Compound, Symmetry, System, Method, Result
Nb2B, I4/mcm, -, r²SCAN, resistivity times mean free path along worst axis 14.9 ×10⁻¹⁶ Ω m²
K2SnBr6, P4/mnc, 119Sn nuclear gamma resonance (NGR) spectrum, r²SCAN+rVV10, isomer shift against CaSnO3 or SnO2 (Sn) 1.05 mm/s; quadrupole splitting (Sn) -0.16 mm/s; field gradient Vzz (Sn) 1.98 ×10²¹ V/m²; field gradient's asymmetry (Sn) 0.00
Cs4PuF10, I4/m, -, r²SCAN, volume 23.0 Å³ per atom
CaNiGeN, P4/nmm, -, r²SCAN, elastic constant (C11) 169 GPa; elastic constant (C12) 80.2 GPa; elastic constant (C13) 79.1 GPa; elastic constant (C33) 247 GPa; elastic constant (C44) 45.3 GPa; elastic constant (C66) 76.2 GPa
Mo4GaGeC2, P-6m2, -, r²SCAN, "electrons per atom (filled shells, Ge 4s) 1.4; band centre from the Fermi level (filled shells, Ge 4s) -9.33 eV; electrons per atom (filled shells, Ge 4p) 2.7; band centre from the Fermi level (filled shells, Ge 4p) -3.99 eV; electrons per atom (filled shells, C 2p) 3.1; band centre from the Fermi level (filled shells, C 2p) -5.75 eV"
full-Heusler Fe2NbAl, Fm-3m, -, r²SCAN, electron effective mass 0.42 electron masses
TlAgReCl6, P-31c, -, r²SCAN+rVV10, distance to the next valence band of its spin 0.00 eV
Lu4CoB13, P4/mnc, -, r²SCAN, field gradient Vzz (Lu) -13.4 ×10²¹ V/m²; field gradient's asymmetry (Lu) 0.33; quadrupole coupling size (Lu) 1127 MHz; highest NQR line (Lu) 239 MHz; field gradient Vzz (Co) 8.51 ×10²¹ V/m²; field gradient's asymmetry (Co) 0.00
C8H16Au2N8Zn, C2/m, -, r²SCAN+rVV10, shear modulus 5.0 GPa; Young's modulus 13.6 GPa; Poisson ratio 0.35; density 3.18 g/cm³; hydrostatic bulk modulus 12.8 GPa; universal anisotropy index 9.8
Ca2SnGeSe4, P2/m, -, r²SCAN+rVV10, gap slope with pressure -19.3 meV/GPa; calculated gap slope with log volume 1.08 eV; calculated least direct gap slope with log volume 1.08 eV; hydrostatic bulk modulus 56.1 GPa
SrCr2PaO8, I-4m2, -, r²SCAN+U, formation energy -2.74 eV per atom
LiSn3I8, R-3m, -, r²SCAN+rVV10, interband ε2 (0.5 eV) 1.2; interband ε2 (0.75 eV) 0.03; interband ε2 (1 eV) 0.16; interband ε2 (1.25 eV) 0.99; interband ε2 (1.5 eV) 1.4; interband ε2 (2 eV) 0.95
CrAu8In2, Immm, -, r²SCAN, magnetic moment 0.00 μB per atom
TlCu4S3, P4/mmm, -, r²SCAN, colour CIELAB (L*) 61; colour CIELAB (a*) -5; colour CIELAB (b*) 6; colour CIELAB (C*) 7
RbLiCd3O4, Cm, -, r²SCAN with spin–orbit coupling, valence spin splitting 0.00 meV; valence spin splitting coefficient α 0.18 eV Å; conduction spin splitting 0.00 meV
KPuO2(AsO4), P-1, -, HSE06, calculated band gap 3.39 eV
C12H12Cu2N2O10, P-1, -, r²SCAN+rVV10, hole mass (at 15° from b) 0.60 m_e; hole mass (at 17° from the normal to the bc plane) 1.9 m_e
Ba5Ir2O10, C2221, -, r²SCAN, magnetic moment 0.00 μB per atom
Na2CuSi4O10, P-1, -, r²SCAN, calculated band gap 2.14 eV
Tl5Mg3Br12, P-62m, -, r²SCAN+rVV10, nearest neighbours (Mg–Br) 2.67 Å; nearest neighbours (Tl–Br) 3.20 Å
BaCaAl4O8, P-31m, -, r²SCAN shifted to the HSE06 gap, onset of direct absorption at 1 per μm 6.93 eV; calculated onset above band gap 0.61 eV; onset of direct absorption at 10 per μm 7.43 eV; direct absorption at 589 nm 0.00 per μm; efficiency of an ideal solar cell 0.5 μm thick by direct absorption 0.0 %
C3H10Cl2N2Pd, Pbcm, -, r²SCAN+rVV10, mean Bader basin volume (N) 11.4 Å³; mean Bader basin volume (H) 5.2 Å³; mean Bader basin volume (Pd) 18.4 Å³; mean Bader basin volume (C) 8.0 Å³; mean Bader basin volume (Cl) 30.6 Å³
CuSBr, P-3m1, -, r²SCAN+rVV10, colour CIELAB (L*) 48; colour CIELAB (a*) 54; colour CIELAB (b*) 16; colour CIELAB (C*) 57
Sc10Ge4N3, I4/mmm, -, r²SCAN, permittivity at 633 nm (ε1) 6.9; permittivity at 633 nm (ε2) 9.8
Ta2C, Pnnm, -, r²SCAN, absorption of a small sphere in water (400 to 700 nm) 13 μm²/μm³; absorption of a small sphere in water (700 to 1350 nm) 5.0 μm²/μm³
CsLiSeCl6, P312, -, r²SCAN with spin–orbit coupling, valence spin splitting 16 meV; conduction spin splitting 200 meV
V6MnGa, Pm-3, -, r²SCAN with spin–orbit coupling, "orbital moments (spins along a, V) -0.007 μB"
SrYAgSe3, C2/m, -, HSE06, calculated band gap 1.52 eV
Sc6PoO12, R-3, -, r²SCAN, electron density of states mass 4.3 m_e; effective density of conduction states at 300 K 2.2e+20 per cm³; distance to the next conduction band 2.59 eV; hole mass 2.9 m_e; hole density of states mass 3.4 m_e; effective density of valence states at 300 K 1.6e+20 per cm³
ScZrFeCu, F-43m, -, r²SCAN, bulk modulus 102 GPa
Sc2Cu5Zn12, R-3m, -, r²SCAN, field gradient Vzz (Sc) 0.28 ×10²¹ V/m²; field gradient's asymmetry (Sc) 0.00; quadrupole coupling size (Sc) 1.47 MHz; highest NQR line (Sc) 0.315 MHz
Sr2AuGa3Ge4, P-4m2, -, r²SCAN, states at the Fermi level 0.24 per eV per atom